Calculated properties

## melt-quenched amorphous InGaZnO4 (quench rate 270 K/ps), Ga atom (bonded to 5 O; 3.65 Å from the defect) at an O vacancy (charge +2; the missing O was bonded to 1 In, 2 Ga and 1 Zn; nearest metals Ga at 2.1 Å, In at 2.2 Å, Ga at 2.3 Å, Zn at 2.4 Å and Ga at 3.6 Å)
r2SCAN results
remark: such values missed their lab check; a learned potential made the glass
quadrupole coupling C_Q of ⁷¹Ga: -13.0 MHz
field-gradient asymmetry η: 0.39

## amorphous In-Ga oxide (In:Ga = 1:2), Ga atom (neighbours O at 1.81, 1.85, 1.89 and 1.92 Å; nearest metal Ga at 3.08 Å; 2.67 Å from the defect) at interstitial H (charge +1; as a hydroxyl; nearest metals Ga at 2.5 Å, Ga at 2.6 Å, In at 2.7 Å, Ga at 2.7 Å and In at 2.9 Å)
LAK on r2SCAN geometries results
remark: such values missed their lab check; a learned potential made the glass; includes a lasting rearrangement of the glass
quadrupole coupling C_Q of ⁷¹Ga: 15.1 MHz
field-gradient asymmetry η: 0.51

## non-crystalline In–Ga–Zn oxide with [In]:[Ga]:[Zn] = 2:1:1, Ga atom (with a share of the trapped electrons; neighbours O at 1.82, 1.83 and 1.91 Å; nearest metal Ga at 2.48 Å; 3.33 Å from the defect) at an O vacancy holding one H (charge -1; as H on metal; the missing O was bonded to 1 In, 1 Ga and 1 Zn; nearest metals Zn at 1.9 Å, In at 2.2 Å, Ga at 2.4 Å, Ga at 3.0 Å and Ga at 3.4 Å)
r2SCAN results
remark: such values missed their lab check; a learned potential made the glass; metals trap two of the electrons, and in HSE06 such forms are almost never as stable as charge +1; includes a lasting rearrangement of the glass; the sign means little, as η is near 1
quadrupole coupling C_Q of ⁷¹Ga: -15.6 MHz
field-gradient asymmetry η: 0.83

## indium gallium oxide (amorphous, 1 In per 5 Ga), Ga atom (bonded to 5 O; 3.05 Å from the defect) at interstitial H (charge -1; as a hydroxyl; nearest metals Ga at 2.5 Å, In at 2.6 Å, Ga at 2.7 Å, Ga at 3.0 Å and Ga at 3.1 Å)
r2SCAN results
remark: such values missed their lab check; a learned potential made the glass; metals trap two of the electrons, and in HSE06 such forms are almost never as stable as charge +1
quadrupole coupling C_Q of ⁷¹Ga: 17.3 MHz
field-gradient asymmetry η: 0.55

## non-crystalline In–Ga–Zn oxide with [In]:[Ga]:[Zn] = 2:3:1, Ga atom (bonded to 4 O; 3.84 Å from the defect) at an O vacancy holding one H (charge -1; as H on metal; the missing O was bonded to 2 In, 1 Ga and 1 Zn; nearest metals In at 1.5 Å, In at 1.8 Å, In at 2.6 Å, In at 2.8 Å and Ga at 3.4 Å)
HSE06 on r2SCAN geometries results
remark: such values missed their lab check; a learned potential made the glass; metals trap two of the electrons, and in HSE06 such forms are almost never as stable as charge +1
quadrupole coupling C_Q of ⁷¹Ga: 20.0 MHz

## non-crystalline In–Ga–Zn oxide with [In]:[Ga]:[Zn] = 1:3:2, Ga atom (neighbours O at 1.78, 1.83, 1.88 and 2.04 Å; nearest metal Ga at 2.85 Å; 3.0 Å from the defect) at an O vacancy (charge +2; the missing O was bonded to 1 In and 2 Ga; nearest metals Ga at 2.2 Å, In at 2.6 Å, Ga at 3.0 Å, Zn at 3.4 Å and In at 3.5 Å)
LAK on r2SCAN geometries results
remark: such values missed their lab check; a learned potential made the glass; includes a lasting rearrangement of the glass
quadrupole coupling C_Q of ⁷¹Ga: 31.8 MHz
field-gradient asymmetry η: 0.28

## amorphous Ga2O3, Ga atom (neighbours O at 1.79, 1.85, 1.94 and 2.07 Å; nearest metal Ga at 3.01 Å; 2.43 Å from the defect) at an O vacancy (charge +2; the missing O was bonded to 3 Ga; nearest metals Ga at 2.4 Å, Ga at 2.5 Å, Ga at 2.6 Å, Ga at 3.5 Å and Ga at 3.5 Å)
HSE06 on r2SCAN geometries results
remark: such values missed their lab check; a learned potential made the glass; includes a lasting rearrangement of the glass
quadrupole coupling C_Q of ⁷¹Ga: 55.4 MHz
field-gradient asymmetry η: 0.61

## non-crystalline In–Ga–Zn oxide with [In]:[Ga]:[Zn] = 2:2:1, Ga atom (bonded to 4 O; 3.64 Å from the defect) at interstitial H (charge -1; as a hydroxyl; nearest metals Ga at 2.6 Å, In at 2.6 Å, Ga at 2.6 Å, In at 2.7 Å and Ga at 3.1 Å)
HSE06 on r2SCAN geometries results
remark: such values missed their lab check; a learned potential made the glass; it may ionize in a larger cell; metals trap two of the electrons, and in HSE06 such forms are almost never as stable as charge +1
quadrupole coupling C_Q of ⁷¹Ga: 8.7 MHz